Relaxed structures from a DFT study of interstitial O near the interface of amorphous La2O3 on amorphous SiO2

They can include metastable forms and reference structures, such as a clean host or a free molecule. Learned potentials proposed many of the starting structures, and made any amorphous part.

A periodic cell (La36O125Si35, charge +2), relaxed in r2SCAN:
196
Lattice="11 0 0 0 11 0 0 0 26.0342" pbc="T T T"
La 4.942 10.504 0.016
O 4.75 5.794 0.26
O 5.826 8.164 0.251
La 1.372 0.881 0.382
O 0.943 8.186 0.365
O 7.45 10.9 0.581
O 2.791 3.363 0.708
O 10.01 0.465 0.808
La 8.774 2.997 0.778
O 0.208 3.37 0.915
La 10.337 6.413 0.857
O 3.047 10.492 1.058
La 2.817 7.067 1.371
O 6.06 3.169 1.489
O 8.742 4.931 2.206
La 7.326 8.972 2.341
O 5.396 10.607 2.429
O 0.96 6.071 2.528
O 9.538 8.19 2.518
La 6.326 5.272 2.659
O 1.386 1.016 2.912
O 8.64 2.032 2.897
La 2.309 3.897 3.104
O 3.961 5.604 3.147
La 10.167 0.095 3.277
O 2.751 8.357 3.312
La 6.491 1.505 3.362
La 3.167 10.599 3.403
O 6.392 7.458 3.813
La 0.114 7.458 4.213
O 8.039 10.279 4.28
O 6.811 3.884 4.411
La 9.387 4.008 4.393
O 3.498 2.595 4.641
O 0.853 4.078 4.946
La 4.132 7.274 4.911
O 10.286 1.709 4.997
O 0.238 9.71 4.952
O 9.323 6.155 5.505
O 6.261 1.256 5.719
La 1.462 1.746 5.705
La 7.769 8.378 5.859
O 1.746 7.404 6.041
O 3.017 10.686 5.992
La 5.242 3.468 6.104
La 8.618 0.955 6.375
O 4.018 5.516 6.424
O 5.593 8.213 6.645
La 1.673 5.227 6.934
La 1.314 9.47 6.965
La 5.143 10.677 7.307
O 8.855 3.111 7.412
O 7.5 10.355 7.62
O 10.7 0.185 7.739
O 1.657 2.86 7.728
O 9.149 8.043 7.752
O 6.387 4.839 8.032
La 8.819 5.745 7.964
O 5.029 1.976 8.206
La 4.919 6.629 8.518
O 0.016 5.332 8.614
O 3.422 9.092 8.679
La 10.624 2.796 9.128
La 7.11 2.855 9.122
O 2.967 5.375 9.067
La 9.342 9.859 9.184
La 3.259 2.899 9.445
O 4.671 9.249 9.47
O 8.925 1.33 10.005
O 7.193 7.11 10.008
O 8.72 4.362 10.081
La 1.259 6.001 10.555
O 0.277 8.812 10.586
O 1.166 3.634 10.742
O 6.169 6.405 10.837
O 2.551 1.121 10.852
La 2.591 9.735 10.981
O 6.496 2.496 11.437
O 8.35 9.841 11.433
O 3.154 7.383 11.46
O 4.063 3.807 11.611
La 6.307 8.762 11.594
La 8.126 5.302 12.018
La 8.474 1.16 12.206
O 4.892 10.528 12.332
Si 5.389 3.216 12.369
La 1.981 2.529 12.591
O 10.618 6.275 12.652
La 10.207 8.782 12.688
O 10.961 1.477 12.983
La 4.109 6.054 12.956
O 6.022 4.516 13.089
O 1.473 9.716 13.124
O 8.814 3.377 13.223
O 8.092 7.592 13.237
O 4.703 2.068 13.348
O 1.847 5.011 13.258
Si 4.783 0.452 13.637
O 5.641 7.714 13.78
Si 0.489 5.646 13.88
O 9.508 10.69 14.021
O 3.347 0.204 14.371
Si 10.579 0.819 14.432
Si 7.086 7.713 14.521
Si 2.036 10.247 14.53
O 6.112 0.268 14.577
Si 9.379 3.503 14.726
O 10.621 4.57 14.737
O 0.903 6.887 14.911
O 0.896 0.212 15.203
O 9.906 2.062 15.276
O 3.461 6.412 15.444
O 2.468 8.956 15.418
O 7.344 9.087 15.35
O 7.378 6.526 15.589
O 8.16 4.024 15.669
Si 2.161 7.42 15.782
Si 6.695 10.463 15.876
O 5.556 4.787 16.145
Si 7.166 5.111 16.331
Si 4.167 5.446 16.621
O 7.783 0.347 16.688
O 3.036 4.342 16.949
O 5.44 10.166 16.855
O 2.03 7.364 17.392
O 0.936 2.898 17.723
O 7.532 5.138 17.922
O 4.428 6.43 17.874
Si 8.258 1.124 18.025
O 9.866 1.326 18.08
O 7.521 2.561 18.17
Si 2.339 3.547 18.179
Si 3.287 7.456 18.437
Si 5.179 9.875 18.421
O 3.886 8.93 18.55
O 3.398 2.406 18.601
Si 10.714 2.544 18.733
O 9.711 3.818 18.885
Si 8.088 3.925 18.854
O 6.514 9.16 19.048
O 4.846 0.259 19.196
O 7.87 0.33 19.37
O 1.94 4.535 19.41
Si 3.77 1.323 19.741
O 2.818 6.955 19.871
Si 7.594 9.897 20.019
O 2.434 0.546 20.219
O 0.338 2.158 20.189
O 9.03 9.178 20.282
O 7.575 4.062 20.387
Si 2.505 5.528 20.55
Si 1.098 0.995 21.034
O 4.412 2.174 20.974
O 3.877 4.84 21.058
O 0.057 10.777 21.142
O 0.352 8.186 21.236
Si 10.271 9.387 21.332
O 6.792 10.111 21.407
Si 4.409 3.54 21.833
O 1.509 5.905 21.784
Si 7.451 3.812 21.97
Si 1.356 7.46 22.284
O 2.893 8.055 22.31
O 8.018 2.354 22.449
O 5.879 3.848 22.404
O 1.638 1.529 22.471
O 8.164 4.999 22.798
O 9.598 9.397 22.796
Si 6.333 10.045 22.918
O 3.489 3.347 23.163
O 4.793 9.626 23.21
Si 3.887 8.309 23.536
O 6.433 0.507 23.618
Si 2.458 2.181 23.704
O 7.212 8.964 23.735
O 0.834 7.747 23.789
Si 7.61 1.637 23.855
O 4.873 7.096 23.944
Si 8.796 8.683 23.971
O 9.051 7.106 24.09
Si 8.357 5.641 24.265
O 8.869 0.853 24.536
O 1.34 2.958 24.626
O 3.375 1.318 24.726
O 0.969 10.318 24.753
O 7.057 2.699 24.911
O 3.047 8.64 24.902
O 6.921 5.918 25.018
Si 1.341 8.803 24.969
O 9.266 4.834 25.284
Si 5.617 6.831 25.389
O 9.184 9.316 25.413
La 4.932 3.515 25.589
O 1.45 5.495 25.838
Si 8.881 10.865 25.865
Si 1.411 3.917 25.997

A periodic cell (La36O125Si35, charge +1, net moment 1 μB), relaxed in r2SCAN:
196
Lattice="11 0 0 0 11 0 0 0 26.0342" pbc="T T T"
La 4.918 10.489 0.047
O 5.814 8.153 0.247
O 4.75 5.776 0.266
La 1.349 0.869 0.401
O 0.944 8.16 0.375
O 7.428 10.885 0.591
O 2.773 3.342 0.736
O 9.99 0.445 0.822
La 8.752 2.992 0.828
O 0.192 3.349 0.921
La 10.323 6.392 0.89
O 3.023 10.498 1.077
La 2.811 7.02 1.413
O 6.056 3.136 1.504
O 8.716 4.898 2.242
La 7.296 8.932 2.348
O 5.372 10.579 2.44
O 9.501 8.127 2.51
O 0.939 6.052 2.56
La 6.307 5.238 2.705
O 1.357 1.002 2.92
O 8.62 1.997 2.928
La 2.251 3.847 3.154
O 3.931 5.546 3.167
La 10.146 0.056 3.295
O 2.828 8.335 3.301
La 6.478 1.456 3.394
La 3.133 10.572 3.44
O 6.376 7.429 3.817
La 0.018 7.369 4.262
O 8.016 10.222 4.284
O 6.76 3.824 4.432
La 9.322 3.941 4.517
O 3.452 2.554 4.691
O 0.234 9.646 4.898
O 10.248 1.629 5.032
O 0.783 4.046 4.973
La 4.116 7.236 4.959
O 9.222 6.122 5.51
O 6.24 1.19 5.73
La 1.422 1.657 5.776
La 7.766 8.371 5.87
O 1.731 7.331 5.998
O 2.948 10.632 6.026
La 5.197 3.421 6.124
La 8.605 0.911 6.447
O 4.006 5.455 6.436
O 5.585 8.189 6.657
La 1.688 5.179 6.947
La 1.151 9.357 6.979
O 8.834 3.127 7.335
La 5.094 10.61 7.311
O 9.573 8.178 7.519
O 7.494 10.223 7.602
O 10.711 0.202 7.714
O 1.653 2.834 7.742
La 8.859 5.869 8.038
O 6.412 4.905 8.091
O 5.027 1.962 8.197
O 0.016 5.327 8.603
La 4.902 6.612 8.641
O 3.434 9.039 8.674
La 10.607 2.813 9.12
La 7.111 2.896 9.091
O 2.973 5.342 9.084
La 9.339 9.788 9.199
La 3.26 2.868 9.464
O 4.679 9.224 9.469
O 8.898 1.333 9.929
O 8.743 4.355 10.044
O 7.856 7.355 9.966
La 1.24 5.989 10.584
O 0.274 8.842 10.555
O 1.161 3.6 10.734
O 2.578 1.115 10.876
O 5.96 6.485 10.995
La 2.609 9.717 10.976
O 6.508 2.506 11.405
O 3.036 7.376 11.408
La 6.417 8.724 11.534
O 8.424 9.913 11.463
O 4.076 3.783 11.611
La 8.033 5.381 11.927
La 8.506 1.202 12.168
O 4.896 10.464 12.317
Si 5.402 3.191 12.367
La 1.997 2.535 12.599
O 10.629 6.294 12.636
La 10.216 8.794 12.678
La 4.198 6.08 12.836
O 10.969 1.476 12.955
O 6.032 4.463 13.127
O 1.48 9.713 13.121
O 8.831 3.438 13.178
O 1.863 5.022 13.209
O 4.723 2.018 13.315
O 8.116 7.607 13.257
Si 4.798 0.404 13.606
Si 0.512 5.654 13.847
O 5.657 7.74 13.794
O 9.515 10.702 14.027
O 3.368 0.186 14.365
Si 10.587 0.832 14.413
Si 7.096 7.728 14.529
Si 2.045 10.247 14.521
O 6.123 0.242 14.56
Si 9.394 3.536 14.679
O 10.657 4.579 14.72
O 0.93 6.886 14.889
O 0.914 0.235 15.184
O 9.916 2.089 15.237
O 3.492 6.408 15.417
O 2.472 8.961 15.421
O 7.372 9.085 15.385
O 7.38 6.538 15.601
O 8.19 4.039 15.657
Si 2.19 7.412 15.753
Si 6.713 10.467 15.867
O 5.579 4.769 16.149
Si 7.186 5.113 16.32
Si 4.188 5.443 16.591
O 7.796 0.367 16.671
O 3.055 4.338 16.933
O 5.463 10.185 16.864
O 2.052 7.346 17.369
O 0.951 2.898 17.719
O 7.551 5.139 17.919
O 4.446 6.42 17.857
Si 8.27 1.13 18.011
O 9.879 1.333 18.072
O 7.534 2.564 18.173
Si 2.357 3.551 18.164
Si 3.304 7.445 18.414
Si 5.188 9.875 18.42
O 3.898 8.923 18.53
O 3.407 2.404 18.597
Si 10.727 2.549 18.726
O 9.726 3.823 18.884
Si 8.103 3.929 18.852
O 6.513 9.159 19.069
O 4.843 0.252 19.207
O 7.882 0.327 19.352
O 1.956 4.539 19.395
Si 3.77 1.323 19.741
O 2.838 6.956 19.856
Si 7.596 9.908 20.025
O 2.432 0.548 20.22
O 0.342 2.162 20.187
O 9.028 9.182 20.297
O 7.595 4.056 20.389
Si 2.513 5.534 20.538
Si 1.098 1 21.037
O 4.407 2.174 20.975
O 3.874 4.839 21.067
O 0.054 10.784 21.149
O 0.354 8.194 21.242
Si 10.271 9.392 21.345
O 6.804 10.149 21.414
Si 4.408 3.538 21.839
O 1.506 5.909 21.764
Si 7.457 3.803 21.973
Si 1.357 7.458 22.286
O 2.893 8.05 22.308
O 5.883 3.848 22.393
O 1.637 1.531 22.476
O 8.01 2.341 22.458
O 8.173 4.983 22.806
O 9.606 9.396 22.811
Si 6.33 10.049 22.921
O 3.493 3.339 23.17
O 4.792 9.616 23.195
Si 3.883 8.307 23.539
O 6.419 0.504 23.635
Si 2.456 2.176 23.716
O 7.21 8.955 23.719
O 0.84 7.732 23.793
Si 7.599 1.633 23.871
O 4.858 7.085 23.948
Si 8.791 8.675 23.976
O 9.049 7.097 24.081
Si 8.354 5.633 24.274
O 8.854 0.84 24.547
O 1.339 2.955 24.635
O 3.368 1.309 24.734
O 0.954 10.298 24.769
O 7.049 2.701 24.92
O 3.046 8.644 24.902
O 6.913 5.919 25.007
Si 1.339 8.786 24.985
O 9.251 4.83 25.305
Si 5.606 6.817 25.391
O 9.163 9.304 25.421
La 4.919 3.488 25.63
O 1.44 5.477 25.856
Si 8.859 10.853 25.879
Si 1.401 3.901 26.016

A periodic cell (La36O125Si35, charge +1, net moment 1 μB), relaxed in r2SCAN:
196
Lattice="11 0 0 0 11 0 0 0 26.0342" pbc="T T T"
La 4.891 10.457 0.105
O 4.75 5.739 0.246
O 5.799 8.125 0.259
La 1.329 0.878 0.387
O 0.93 8.137 0.394
O 7.41 10.865 0.602
O 2.737 3.362 0.71
O 9.97 0.44 0.817
La 8.722 2.966 0.804
La 10.289 6.361 0.842
O 0.151 3.333 0.875
O 2.985 10.507 1.112
La 2.788 6.921 1.373
O 6.011 3.099 1.508
O 8.699 4.88 2.197
O 9.48 8.083 2.448
La 7.305 8.911 2.352
O 0.915 5.971 2.511
O 5.328 10.545 2.484
La 6.299 5.215 2.692
O 1.37 1.082 2.883
O 8.593 2.003 2.923
O 3.932 5.508 3.149
La 2.273 3.745 3.156
O 2.762 8.276 3.244
La 10.141 0.109 3.286
La 6.443 1.439 3.416
La 3.019 10.529 3.461
O 6.382 7.41 3.826
La 0.112 7.428 4.135
O 8.051 10.194 4.294
O 6.782 3.839 4.428
La 9.371 3.971 4.441
O 3.483 2.461 4.693
O 0.421 9.72 4.696
La 4.111 7.231 4.9
O 10.261 1.653 5.032
O 0.84 3.99 4.976
O 9.32 6.118 5.476
O 6.3 1.236 5.751
La 1.429 1.635 5.84
O 1.752 7.309 5.896
La 7.74 8.393 5.879
La 5.223 3.416 6.126
O 2.979 10.577 6.246
O 4.031 5.476 6.399
La 8.606 0.992 6.454
O 5.531 8.215 6.669
La 1.694 5.206 6.91
La 1.124 9.311 6.958
O 8.877 3.186 7.373
La 5.155 10.598 7.485
O 9.39 8.126 7.598
O 7.521 10.261 7.607
O 10.685 0.167 7.668
O 1.654 2.859 7.758
La 8.871 5.793 7.932
O 6.438 4.892 8.009
O 5.077 2.006 8.23
La 4.958 6.632 8.529
O 0.03 5.337 8.575
O 3.037 5.378 9.039
La 7.133 2.93 9.122
O 1.799 8.357 9.098
La 10.649 2.901 9.2
La 9.344 9.852 9.18
La 3.284 2.935 9.46
O 4.841 9.291 9.576
O 8.918 1.342 9.941
O 7.392 7.131 9.944
O 8.78 4.381 10.068
La 1.326 6.234 10.434
O 6.326 6.428 10.722
O 0.165 8.726 10.652
O 2.58 1.14 10.815
O 1.212 3.701 10.751
La 2.733 9.718 10.889
O 6.521 2.504 11.422
La 6.251 8.816 11.421
O 8.396 9.866 11.437
O 3.274 7.397 11.523
O 4.109 3.832 11.612
La 8.206 5.356 12.009
La 8.473 1.158 12.166
Si 5.437 3.245 12.364
O 4.958 10.588 12.358
La 1.997 2.557 12.56
O 10.736 6.305 12.611
La 10.206 8.804 12.755
O 10.952 1.519 12.947
La 4.139 6.043 13.009
O 6.089 4.552 13.057
O 1.533 9.751 13.069
O 8.813 3.39 13.209
O 8.223 7.525 13.325
O 4.755 2.122 13.372
O 1.903 4.969 13.389
Si 4.82 0.504 13.656
O 5.708 7.7 13.711
Si 0.532 5.666 13.879
O 9.507 10.746 14.032
O 3.375 0.252 14.373
Si 10.59 0.876 14.406
Si 7.117 7.713 14.502
Si 2.063 10.288 14.481
O 6.121 0.33 14.636
Si 9.371 3.545 14.709
O 10.57 4.657 14.727
O 0.921 6.927 14.912
O 0.916 0.254 15.15
O 9.941 2.122 15.271
O 7.353 9.107 15.311
O 2.469 9.008 15.408
O 3.482 6.47 15.476
O 7.327 6.566 15.646
O 8.138 4.048 15.653
Si 2.171 7.474 15.782
Si 6.702 10.459 15.88
O 5.534 4.793 16.161
Si 7.148 5.127 16.334
Si 4.156 5.473 16.638
O 7.795 0.304 16.727
O 5.448 10.125 16.857
O 3.01 4.379 16.956
O 2.031 7.418 17.396
O 0.93 2.901 17.729
O 7.519 5.125 17.93
O 4.413 6.434 17.91
Si 8.264 1.108 18.042
O 9.871 1.316 18.088
O 7.523 2.544 18.159
Si 2.329 3.562 18.177
Si 5.184 9.875 18.426
Si 3.275 7.471 18.456
O 3.396 2.422 18.586
O 3.891 8.936 18.597
Si 10.711 2.539 18.738
Si 8.078 3.908 18.85
O 9.702 3.809 18.892
O 6.517 9.172 19.067
O 4.849 0.277 19.172
O 7.884 0.342 19.407
O 1.925 4.532 19.422
Si 3.766 1.332 19.72
O 2.781 6.959 19.881
Si 7.587 9.908 20.046
O 2.43 0.547 20.191
O 0.331 2.149 20.196
O 9.014 9.171 20.307
O 7.558 4.025 20.382
Si 2.486 5.529 20.561
Si 1.099 0.979 21.024
O 4.397 2.178 20.96
O 3.86 4.843 21.069
O 0.062 10.755 21.133
O 0.326 8.165 21.262
Si 10.26 9.379 21.351
O 6.774 10.124 21.426
Si 4.392 3.535 21.834
O 1.489 5.891 21.798
Si 7.434 3.788 21.968
Si 1.333 7.442 22.311
O 2.865 8.044 22.328
O 5.864 3.839 22.398
O 1.643 1.492 22.466
O 7.992 2.33 22.459
O 8.154 4.982 22.775
O 9.589 9.406 22.816
Si 6.306 10.034 22.936
O 3.473 3.324 23.158
O 4.769 9.607 23.211
O 6.397 0.494 23.638
Si 3.861 8.298 23.555
Si 2.445 2.156 23.705
O 7.194 8.942 23.728
O 0.817 7.723 23.815
Si 7.577 1.619 23.869
O 4.838 7.075 23.951
Si 8.778 8.666 23.974
O 9.044 7.088 24.062
Si 8.342 5.623 24.246
O 8.827 0.825 24.551
O 1.315 2.931 24.608
O 3.354 1.302 24.738
O 0.939 10.283 24.782
O 7.029 2.691 24.915
O 3.03 8.628 24.925
O 6.911 5.921 24.988
Si 1.321 8.771 25.009
O 9.232 4.8 25.265
Si 5.598 6.799 25.386
O 9.148 9.29 25.422
La 4.893 3.451 25.623
O 1.394 5.465 25.789
Si 8.838 10.836 25.882
Si 1.362 3.893 25.981

A periodic cell (La36O125Si35, charge +1, net moment 1 μB), relaxed in r2SCAN:
196
Lattice="11 0 0 0 11 0 0 0 26.0342" pbc="T T T"
La 4.859 10.488 0.135
O 4.798 5.733 0.272
O 5.778 8.148 0.265
La 1.297 0.939 0.401
O 0.929 8.143 0.456
O 7.39 10.891 0.596
O 2.699 3.445 0.741
O 9.943 0.466 0.845
La 8.664 3.013 0.803
O 0.101 3.418 0.864
La 10.263 6.344 0.899
O 2.971 10.636 1.16
La 2.806 6.841 1.357
O 5.978 3.087 1.515
O 8.614 4.922 2.224
La 7.291 8.941 2.318
O 0.917 5.984 2.528
O 9.477 8.119 2.472
O 5.348 10.556 2.478
La 6.187 5.202 2.724
O 1.292 1.268 2.867
O 8.576 2.066 2.905
La 2.18 3.714 3.201
O 3.866 5.495 3.2
O 2.691 8.309 3.181
La 10.105 0.256 3.302
La 6.454 1.417 3.472
La 3.029 10.634 3.524
O 6.302 7.435 3.806
La 0.427 7.849 3.884
O 8.08 10.23 4.228
O 6.649 3.807 4.47
La 9.246 4.057 4.482
O 3.384 2.301 4.767
O 0.789 10.105 4.774
O 0.711 3.961 5.007
La 4.076 7.31 4.993
O 10.043 1.732 5.098
O 8.931 6.07 5.688
La 7.755 8.188 5.735
O 6.336 1.183 5.8
O 1.62 7.335 5.75
O 3.562 9.7 5.838
La 1.194 1.676 5.867
La 5.108 3.372 6.2
O 3.878 5.413 6.541
La 8.533 0.94 6.569
O 5.692 7.923 6.793
La 1.545 5.325 6.895
La 1.607 9.315 7.069
O 8.771 3.17 7.479
La 5.141 10.359 7.511
O 10.865 0.17 7.604
O 7.745 9.993 7.627
O 1.623 2.943 7.732
O 9.182 8.118 7.709
O 6.313 4.779 8.143
La 8.608 5.687 8.064
O 5.121 1.841 8.23
O 2.945 10.68 8.536
O 10.889 5.337 8.623
O 2.423 7.066 8.56
La 4.836 6.693 8.65
La 7.015 2.844 9.216
La 10.599 2.974 9.207
La 9.652 9.928 9.24
La 3.107 2.058 9.343
O 5.066 8.996 9.623
O 8.982 1.256 9.885
O 7.481 6.974 10.119
O 8.718 4.269 10.199
La 1.216 6.275 10.415
O 0.364 8.651 10.547
O 1.316 3.624 10.661
O 6.319 6.376 10.831
La 2.867 9.62 10.781
O 2.516 0.887 11.161
O 4.183 3.542 11.252
O 3.299 7.143 11.334
O 8.599 9.827 11.41
O 6.573 2.235 11.497
La 6.449 8.772 11.465
La 8.171 5.314 12.095
La 8.592 1.129 12.167
Si 5.395 3.066 12.226
O 4.981 10.481 12.311
La 2.029 2.601 12.571
O 10.741 6.271 12.624
La 10.323 8.767 12.734
O 5.987 4.399 12.933
O 10.996 1.518 12.971
La 4.201 5.994 12.956
O 1.618 9.59 13.069
O 4.654 2.035 13.294
O 8.819 3.337 13.259
O 8.252 7.575 13.325
O 1.955 4.993 13.351
Si 4.825 0.422 13.596
O 5.745 7.63 13.729
Si 0.568 5.636 13.877
O 9.572 10.703 14.026
O 3.447 0.117 14.393
Si 10.651 0.833 14.415
Si 7.156 7.71 14.52
Si 2.119 10.191 14.465
O 6.158 0.31 14.56
Si 9.425 3.487 14.739
O 10.649 4.576 14.704
O 0.935 6.875 14.93
O 0.981 0.186 15.116
O 9.999 2.066 15.301
O 7.339 9.099 15.346
O 2.489 8.944 15.45
O 3.512 6.418 15.459
O 7.414 6.537 15.626
O 8.217 4.032 15.696
Si 2.197 7.409 15.794
Si 6.712 10.489 15.856
O 5.594 4.787 16.146
Si 7.207 5.115 16.346
Si 4.204 5.447 16.631
O 7.811 0.344 16.693
O 5.458 10.205 16.847
O 3.068 4.346 16.964
O 2.059 7.33 17.407
O 0.942 2.925 17.739
O 7.547 5.137 17.944
O 4.46 6.416 17.9
Si 8.273 1.118 18.032
O 9.881 1.327 18.103
O 7.535 2.556 18.168
Si 2.345 3.576 18.194
Si 3.316 7.45 18.446
Si 5.185 9.893 18.403
O 3.903 8.932 18.524
O 3.386 2.426 18.634
Si 10.725 2.551 18.747
O 9.715 3.817 18.913
Si 8.092 3.916 18.866
O 6.512 9.177 19.048
O 4.838 0.269 19.191
O 7.875 0.337 19.385
O 1.94 4.581 19.411
Si 3.767 1.328 19.754
O 2.853 6.983 19.897
Si 7.571 9.911 20.042
O 2.436 0.54 20.234
O 0.355 2.166 20.202
O 9.001 9.182 20.324
O 7.56 4.038 20.39
Si 2.506 5.559 20.568
Si 1.098 0.99 21.043
O 4.411 2.17 20.991
O 3.865 4.84 21.071
O 0.049 10.776 21.134
O 0.311 8.185 21.296
Si 10.247 9.402 21.366
O 6.744 10.121 21.416
Si 4.398 3.541 21.846
O 1.509 5.929 21.802
Si 7.439 3.809 21.977
Si 1.327 7.471 22.343
O 5.868 3.856 22.408
O 2.849 8.092 22.359
O 1.623 1.51 22.49
O 8.002 2.355 22.468
O 8.163 5.008 22.772
O 9.582 9.457 22.831
Si 6.3 10.045 22.938
O 3.467 3.345 23.164
O 4.765 9.627 23.245
O 6.407 0.509 23.625
Si 3.842 8.33 23.592
Si 2.43 2.19 23.717
O 7.191 8.951 23.723
Si 7.574 1.641 23.872
O 0.816 7.746 23.853
O 4.794 7.085 23.983
O 9.065 7.12 24.044
Si 8.776 8.695 23.98
Si 8.349 5.665 24.236
O 8.827 0.863 24.569
O 1.305 2.974 24.618
O 3.336 1.345 24.759
O 0.908 10.293 24.845
O 7.005 2.71 24.91
O 6.919 5.984 24.958
O 3.017 8.666 24.968
Si 1.305 8.784 25.066
O 9.215 4.837 25.271
Si 5.601 6.819 25.394
O 9.13 9.317 25.434
La 4.865 3.435 25.642
O 1.371 5.518 25.768
Si 8.824 10.865 25.892
Si 1.332 3.949 25.982

A periodic cell (La36O125Si35, charge +1, net moment 1 μB), relaxed in r2SCAN:
196
Lattice="11 0 0 0 11 0 0 0 26.0342" pbc="T T T"
O 4.724 5.786 0.242
O 5.775 8.167 0.199
O 0.912 8.167 0.335
La 1.341 0.854 0.405
O 7.426 10.883 0.521
O 2.775 3.315 0.725
O 9.981 0.426 0.82
La 8.742 2.979 0.82
O 0.191 3.359 0.906
La 10.329 6.372 0.866
O 3.01 10.453 1.04
La 2.813 7.12 1.374
O 6.071 3.162 1.482
O 8.737 4.882 2.241
La 7.294 8.959 2.238
O 5.38 10.608 2.354
O 0.984 6.084 2.489
O 9.461 8.084 2.492
La 6.311 5.239 2.691
O 1.346 0.935 2.921
O 8.641 2.006 2.932
La 2.286 3.965 3.114
O 3.933 5.648 3.128
La 10.135 0.063 3.313
O 2.716 8.399 3.322
La 6.495 1.432 3.427
La 3.196 10.626 3.403
O 6.361 7.434 3.757
O 7.93 10.284 4.135
La 0.073 7.369 4.234
O 6.794 3.863 4.433
La 9.332 3.923 4.48
O 3.469 2.652 4.64
O 0.793 4.182 4.933
La 4.104 7.312 4.934
O 10.294 1.7 5.03
O 10.788 9.532 5.065
O 9.197 6.185 5.526
La 7.818 8.214 5.637
O 6.279 1.215 5.725
La 1.484 1.807 5.724
O 2.829 10.734 5.886
O 1.72 7.408 5.988
La 5.257 3.45 6.162
La 8.639 0.796 6.402
O 4.031 5.55 6.417
O 5.631 8.299 6.603
La 1.674 5.277 6.969
La 1.231 9.485 6.985
O 8.819 2.974 7.369
La 5.091 10.603 7.541
O 1.636 2.926 7.736
O 10.623 0.164 7.793
O 8.753 8.162 7.766
O 6.375 4.784 8.048
La 8.697 5.762 8.062
O 7.361 0.088 8.247
O 4.934 1.984 8.192
La 4.957 6.656 8.543
O 3.041 9.354 8.542
O 10.969 5.454 8.599
La 7.134 2.57 9.092
O 2.968 5.46 9.063
La 10.609 2.836 9.165
La 9.278 9.927 9.307
La 3.253 2.97 9.456
O 4.99 9.137 9.623
O 8.719 4.292 10.028
O 7.252 7.009 10.072
O 9.123 1.34 10.223
La 1.226 6.101 10.553
O 0.224 8.719 10.625
O 1.169 3.693 10.744
O 2.576 1.162 10.84
O 6.161 6.372 10.864
La 2.68 9.747 10.905
O 6.527 2.47 11.448
O 3.132 7.389 11.475
O 8.39 9.844 11.539
O 4.104 3.816 11.61
La 6.301 8.78 11.557
La 8.123 5.258 11.98
La 8.507 1.154 12.336
Si 5.418 3.203 12.368
O 4.862 10.521 12.36
La 1.996 2.538 12.576
O 10.66 6.235 12.657
La 10.245 8.759 12.741
La 4.139 6.049 12.923
O 0.009 1.503 13.081
O 6.057 4.489 13.109
O 1.515 9.772 13.119
O 4.712 2.07 13.35
O 8.861 3.398 13.264
O 1.899 4.992 13.303
O 8.155 7.499 13.284
Si 4.791 0.458 13.652
O 5.668 7.689 13.774
Si 0.531 5.626 13.89
O 9.565 10.687 14.104
O 3.385 0.223 14.44
Si 10.629 0.823 14.513
Si 7.11 7.686 14.515
Si 2.072 10.259 14.538
O 6.145 0.286 14.57
Si 9.422 3.517 14.765
O 10.675 4.569 14.786
O 0.93 6.895 14.899
O 0.942 0.198 15.274
O 9.921 2.07 15.34
O 7.367 9.086 15.314
O 3.491 6.399 15.439
O 2.508 8.948 15.406
O 8.198 4.051 15.699
O 7.347 6.55 15.657
Si 2.194 7.416 15.764
Si 6.717 10.451 15.854
O 5.572 4.749 16.162
Si 7.174 5.113 16.352
Si 4.181 5.424 16.609
O 7.797 0.323 16.695
O 5.454 10.15 16.829
O 3.041 4.324 16.935
O 2.049 7.35 17.377
O 0.938 2.879 17.721
O 7.532 5.131 17.949
O 4.438 6.399 17.873
Si 8.264 1.109 18.025
O 9.873 1.302 18.102
O 7.533 2.549 18.161
Si 2.342 3.534 18.164
Si 3.302 7.434 18.423
Si 5.187 9.861 18.391
O 3.902 8.909 18.532
O 3.397 2.394 18.597
Si 10.721 2.527 18.737
O 9.718 3.801 18.892
Si 8.094 3.908 18.857
O 6.523 9.15 19.022
O 4.844 0.242 19.171
O 7.861 0.329 19.375
O 1.941 4.529 19.391
Si 3.771 1.304 19.728
O 2.832 6.94 19.861
Si 7.589 9.886 20.004
O 2.436 0.524 20.211
O 0.351 2.147 20.193
O 9.027 9.169 20.26
O 7.578 4.035 20.389
Si 2.506 5.514 20.536
Si 1.103 0.974 21.031
O 4.414 2.148 20.965
O 3.867 4.811 21.055
O 0.055 10.76 21.131
O 0.341 8.169 21.205
Si 10.264 9.372 21.313
O 6.78 10.08 21.389
Si 4.402 3.512 21.831
O 1.504 5.894 21.763
Si 7.446 3.79 21.971
Si 1.346 7.45 22.259
O 2.875 8.057 22.28
O 8.014 2.334 22.447
O 5.873 3.829 22.394
O 1.641 1.496 22.471
O 8.156 4.978 22.796
O 9.588 9.371 22.776
Si 6.329 10.016 22.903
O 3.484 3.313 23.157
O 4.786 9.608 23.188
Si 3.865 8.3 23.514
O 6.441 0.477 23.6
Si 2.454 2.15 23.71
O 7.205 8.923 23.705
O 0.816 7.741 23.758
Si 7.606 1.615 23.853
O 4.834 7.071 23.913
Si 8.789 8.655 23.954
O 9.05 7.08 24.079
Si 8.336 5.623 24.266
O 8.88 0.841 24.518
O 1.339 2.927 24.629
O 3.373 1.284 24.726
O 0.939 10.311 24.739
O 7.037 2.669 24.906
O 3.02 8.639 24.871
Si 1.314 8.795 24.948
O 6.893 5.921 24.99
O 9.223 4.812 25.297
Si 5.58 6.817 25.36
O 9.171 9.298 25.39
La 4.922 3.5 25.621
O 1.464 5.465 25.826
Si 8.872 10.849 25.843
Si 1.409 3.891 26.001
La 4.902 10.518 26.019
